Simulation summary

r2SCAN predicts that Fe substituting for Ga (site 1 of 4) in ordered In0.5Ga0.5S0.125Se0.875 (Cm) (1 out of 8) has a total magnetization of the cell of 4.933 μ_B and a largest local magnetic moment (spin contribution) of 3.640 μ_B.
PBEsol gives Sn substituting for Ta in monoclinic LaTaO4 (1 out of 4) a total magnetization of the cell of 0.949 μ_B and a largest local magnetic moment (spin contribution) of 0.144 μ_B.
r2SCAN predicts that Ti substituting for In in ordered InP0.25As0.5Sb0.25 (I-42m) (1 out of 16) has a total magnetization of the cell of 0.936 μ_B and a largest local magnetic moment (spin contribution) of 0.800 μ_B.
RS-DDH gives vanadium substituting for Te (site 3 of 3) in α-As2Te3 (1 out of 18) (remark: doubtful: the k-mesh, or the interpolation on it, may be too coarse) a total magnetization of the cell of 1 μ_B.
LDA predicts that a neutral Sc vacancy (site 2 of 4) in YScN2 (R3m) (48-atom supercell) (remark: doubtful) has a total magnetization of the cell of 0.950 μ_B.
r²SCAN+rVV10 predicts that W on a lattice site in Co (Fm-3m) (1 out of 27) (remark: doubtful) has a total magnetization of the cell of 45.28 μ_B.
M08-HX predicts that Ga substituting for Zn in BeZnTe2 (I-42d) (1 out of 8) (remark: doubtful) has a total magnetization of the cell of 0.500 μ_B and a largest local magnetic moment (spin contribution) of 0.152 μ_B.
r²SCANh predicts that a neutral Cr vacancy in Mn2Cr3FeO8 (R-3m) (28-atom supercell) has a total magnetization of the cell of 2 μ_B and a largest local magnetic moment (spin contribution) of 4.170 μ_B.
vdW-DF2 predicts that vanadium substituting for W in WO3 (Pbcm) (1 out of 8) (remark: doubtful: the moment doesn't fit the electron count, so bands are partly filled on this k-mesh) has a total magnetization of the cell of 0.627 μ_B and a largest local magnetic moment (spin contribution) of 0.055 μ_B.
r²SCAN+rVV10 gives neutral interstitial H in MgMnBi2S4Cl2 (C2/m) (30-atom supercell) (remark: not the ground state) a total magnetization of the cell of 14 μ_B and a largest local magnetic moment (spin contribution) of 4.465 μ_B.
PBEsol+SOC gives Fe substituting for Pt (next to 3 Ca, 3 In, 1 La and 4 Pt) in CaLaPt4In2 (P-6m2) (1 out of 16) (remark: doubtful) a total magnetization of the cell of 2.248 μ_B.
r²SCAN+D3(BJ) gives a neutral F vacancy (site 1 of 6) in BaRh2F12 (P-1) (30-atom cell) a total magnetization of the cell of 7 μ_B and a largest local magnetic moment (spin contribution) of 1.044 μ_B.
r²SCAN+rVV10 predicts that Pb substituting for Na in NaSrBO3 (P21/c) (1 out of 8) has a total magnetization of the cell of 1 μ_B and a largest local magnetic moment (spin contribution) of 0.153 μ_B.
PBEsol+SOC gives Cr substituting for Si in SrSiO3 (Pm-3m) (1 out of 8) a total magnetization of the cell of 2.002 μ_B, a largest local magnetic moment (spin contribution) of 1.901 μ_B and a maximum on-site orbital magnetic moment (absolute value) of 0.148 μ_B.
DD-RSH-CAM predicts that S substituting for P in K2NaInP2 (C2/c) (1 in 8) (remark: doubtful) has a total magnetization of the cell of 0.500 μ_B and a largest local magnetic moment (spin contribution) of 0.118 μ_B.
r2SCAN predicts that Se substituting for O in Sr3NiPbO6 (R-3c) (1 in 24) has a total magnetization of the cell of 8 μ_B and a largest local magnetic moment (spin contribution) of 1.629 μ_B.
LDA gives Re substituting for Mn in MnCl2Br2 (P-1) (1 out of 6) a total magnetization of the cell of 18 μ_B and a largest local magnetic moment (spin contribution) of 2.921 μ_B.
LDA gives B substituting for Te in β-TeO3 (1 out of 8) a total magnetization of the cell of 0.999 μ_B and a largest local magnetic moment (spin contribution) of 0.368 μ_B.
BEEF-vdW predicts that Cl substituting for S (site 1 of 4) in Zr2TiVS8 (P-3m1) (1 out of 24) (remark: doubtful: the cells may differ in a second way, such as a distortion that only some of them made, so their differences needn't come from the stated change) has a total magnetization of the cell of 4 μ_B and a largest local magnetic moment (spin contribution) of 1.171 μ_B.
PBEsol gives Se substituting for N (site 2 of 2) in AuAgC4N4 (P2/c) (1 in 16) a total magnetization of the cell of 1 μ_B and a largest local magnetic moment (spin contribution) of 0.197 μ_B.
r2SCAN gives a neutral native La interstitial in LaCoPoO6 (P312) (27-atom supercell) (remark: doubtful) a total magnetization of the cell of 1 μ_B and a largest local magnetic moment (spin contribution) of 0.095 μ_B.
optPBE-vdW gives P substituting for O (next to 2 Ba and 2 La) in BaLa2O4 (Cmcm) (x_P = 6.25%) a total magnetization of the cell of 1.003 μ_B and a largest local magnetic moment (spin contribution) of 0.306 μ_B.
r²SCAN+rVV10 predicts that Co substituting for vanadium (site 1 of 3) in V5S8 (C2/m) (1 out of 10) has a total magnetization of the cell of 16 μ_B and a largest local magnetic moment (spin contribution) of 1.892 μ_B.
r²SCAN+rVV10 gives a neutral In vacancy (site 1 of 4) in In4Al3Sb7 (Cm) (42-atom supercell) (remark: doubtful: the moment doesn't fit the electron count, so bands are partly filled on this k-mesh) a total magnetization of the cell of 0.556 μ_B and a largest local magnetic moment (spin contribution) of 0.092 μ_B.
DD-r²SCANH predicts that In substituting for C (site 3 of 3) in Ag2CO3 (P-6) (1 in 6) has a total magnetization of the cell of 1 μ_B and a largest local magnetic moment (spin contribution) of 0.082 μ_B.
LDA gives Si substituting for N in In6NP5 (P3m1) (1 out of 4) (remark: doubtful) a total magnetization of the cell of 0.902 μ_B.
mBEEF predicts that Fe substituting for W in scheelite CaWO4 (x_Fe = 12.5%) has a total magnetization of the cell of 2 μ_B and a largest local magnetic moment (spin contribution) of 1.271 μ_B.
LDA gives Zr substituting for Pt in LT-TiPtGe (1 out of 8) (remark: doubtful: the moment doesn't fit the electron count, so bands are partly filled on this k-mesh) a total magnetization of the cell of 2.263 μ_B and a largest local magnetic moment (spin contribution) of 0.357 μ_B.
PBEsol predicts that a neutral native H interstitial in RbHS (Cmcm) (24-atom supercell) has a total magnetization of the cell of 1 μ_B and a largest local magnetic moment (spin contribution) of 0.076 μ_B.
SOGGA11 predicts that Ca2In4O7N (P1) (distant dopant pair) has a total magnetization of the cell of 2 μ_B and a largest local magnetic moment (spin contribution) of 0.471 μ_B.
optB88-vdW gives Ir substituting for Si (site 1 of 3) in HP2-SiS2 (P21/c) (1 in 12) a total magnetization of the cell of 1.001 μ_B and a largest local magnetic moment (spin contribution) of 0.422 μ_B.
TM predicts that P substituting for Se (site 4 of 6) in ZrSn4S4Se6 (P3m1) (1 out of 18) (remark: doubtful: the moment doesn't fit the electron count, so bands are partly filled on this k-mesh) has a total magnetization of the cell of 0.760 μ_B and a largest local magnetic moment (spin contribution) of 0.108 μ_B.